Computed values

With DFT (PBE), we obtain for V7WCN5 (Amm2) a mean density of states in a window of roughly ±0.4 eV centred on E_F of 0.573 states/eV per atom.
With SCAN, we obtain for MgTi₂O₄ (magnesium titanium oxide) (Fd3̄m, no. 227) (-2.4% biaxial strain in the (001) plane) a mean density of states in a window of roughly ±0.4 eV centred on E_F of 0.564 states/eV per atom.
Calculations on δ3-molybdenum mononitride with rev-vdW-DF2 yield a mean density of states in a window of roughly ±0.4 eV centred on E_F of 0.396 states/eV per atom.
With DFT-LDA, we obtain for ZrTiGe2S8 (Immm) a mean density of states in a window of roughly ±0.4 eV centred on E_F of 0.237 states/eV per atom.